DFT results

adatom of Se on the Se face on free-standing monolayer MoSSe (Janus 2H) by HSE06 => stable charge state at midgap Fermi level 0.00 e, one and only stable charge state 0.00 e
the reaction TaBr3* → TaBr2* + Br* on N-terminated ε-TaN(10-11) by rev-vdW-DF2 => d(Ta–Br) at the transition state for the bond being cleaved 3.30 Å, magnitude of the imaginary frequency at the transition state in the rigid-slab approximation 64 1/cm, q_ads(TS), net Bader charge -0.31 e, ZPE(TS) − ZPE(reactant state) -0.01 eV
CoH* + H* → Co* + H2* on CoAl(110) (mixed Al/Co termination) by RPBE//rev-vdW-DF2 (remark: may include the slab's own magnetism; the program warned about an electronic state; probably too high; only an estimate, as no saddle converged; the top lies below the separated reactants or products) => activation barrier with respect to the separately adsorbed reactants 0.73 eV
hydroxylated (-111) surface of monoclinic ZrO2, with 4.5 bridging OH groups per nm², reaction [C4H10O3P]H* + Hf(NMe2)4 → [C4H10O3P]Hf(NMe2)3* + HNMe2 (Hf(NMe2)4 = tetrakis(dimethylamido)hafnium) at a full inhibitor layer of butylphosphonic acid (bound by BuPO3H2 + OH* → PC4H10O3* + H2O; 4.5 per nm²), lateral cell area 1.33 nm², under 10 Pa of gas by transition-state theory on rev-vdW-DF2//r²SCAN+rVV10 (remark: not checked against measurements; an unconfirmed saddle; the reference layer relaxed to a lower form; with estimated vibrations) => Arrhenius activation energy of the reaction from the adsorbed state at 250 °C 0.57 eV, common logarithm of the forward reaction rate coefficient (per second, from the adsorbed state) at 250 °C 4.4, log10 of the reactive sticking probability at 250 °C -9.8
Ta(NMe2)5 adsorbed on amorphous Si3N4 with 4.3 NH2 and 4.3 NH per nm², coverage 0.86 per nm², intact by r²SCAN+rVV10 (remark: one small patch, and a learned potential made the glass; the surface is metastable, as it has a lower form) => net Bader charge of the adsorbate -0.01 e, shift in the local vacuum level above the surface upon adsorption -0.04 eV
RuCp2 adsorbed on bare TiN(111), ending in Ti, coverage 1.08 × 10¹⁴ cm⁻², molecular state by vdW-DF2 (remark: the same calculation in r2SCAN+rVV10 missed its lab check; partly dissociated, with a bond stretched by over 18%; at best metastable, as a reacted form is lower in r2SCAN+rVV10) => E_ads (negative for stable adsorption) -2.82 eV
the gas-phase reaction CH3NHCN → CH3 + NHCN by rev-vdW-DF2//PBE0-D3(BJ) => ΔH_r(T = 298 K) 304.4 kJ/mol
a-InZnO (In:Zn = 2:1), O atom (neighbours In at 2.07 Å (which has 5 O), In at 2.07 Å (4 O), In at 2.25 Å (5 O); 2.17 Å from the defect) at an O vacancy holding one H (charge 0; as H on metal; the missing O was bonded to 4 In; nearest metals In at 2.0 Å, In at 2.2 Å, In at 2.2 Å, In at 2.7 Å and Zn at 3.6 Å) by LAK on r²SCAN geometries (remark: not checked against measurements; a learned potential made the glass; it may ionize in a larger cell; this form is never the stable one in HSE06) => ¹⁷O isotropic hfcc -66.4 MHz, smallest-magnitude principal value of the ¹⁷O hyperfine tensor -52.4 MHz, ¹⁷O hyperfine tensor eigenvalue of second-largest magnitude -53.1 MHz, ¹⁷O hyperfine principal value (largest in magnitude) -93.8 MHz
bare Ru(0001), reaction [C6H17N2Si]* + Ru(chd)(CO)3 → [C6H17N2Si]Ru(chd)(CO)2* + CO (Ru(chd)(CO)3 = tricarbonyl(1,3-cyclohexadiene)ruthenium) at a full inhibitor layer of bis(dimethylamino)dimethylsilane (bound by SiMe2(NMe2)2 → SiC6H17N2* + ½ H2; 1.9 per nm²), 1.57 nm² cell, gas at 10 Pa by transition-state theory on optB88-vdW//r²SCAN+rVV10 (remark: not checked against measurements; a spectator ligand has slipped on or left its metal; from a constrained structure, not a true saddle; the true top may be higher; with estimated vibrations) => log10 of the site-normalised net rate (s⁻¹) at 150 °C, parallel reactions not considered -17.9, log10 of the site-normalised net rate (s⁻¹) at 250 °C, parallel reactions not considered -15.2, log10 of the site-normalised net rate (s⁻¹) at 350 °C, parallel reactions not considered -13.4
bare Mo(110), C atom (in C4H9S; bonded to 2 H, C and S) of reacted BuSH (split into C4H9S (on Mo) and H (on Mo)), coverage 0.89 per nm² by RPBE ΔSCF on r²SCAN+rVV10 geometries (remark: its lab check passed, but had no case like this; other products may be lower) => C 1s XPS peak position on a Fermi-referenced binding-energy scale calibrated with one measured line 284.81 eV
CNH2 adsorbed on Si-terminated ZrSi2(021) (axes c < a < b) by RPBE//rev-vdW-DF2 (remark: the same calculation in rev-vdW-DF2 missed its lab check) => formation energy w.r.t. CH4(g) + NH3(g) + H2(g) 2.32 eV
the reaction SiHCH3* → CH3* + SiH* on Si-terminated C54-TiSi2(111) by harmonic transition-state theory on r²SCAN+rVV10//rev-vdW-DF2 (remark: the same calculation in rev-vdW-DF2 missed its lab check on barriers) => 200 °C forward rate constant, log10(k/s⁻¹) -3.9, 300 °C forward rate constant, log10(k/s⁻¹) -1.2, 400 °C forward rate constant, log10(k/s⁻¹) 0.7, log10 of the backward rate constant in site⁻¹ s⁻¹ at 300 °C and unit coverages 2.8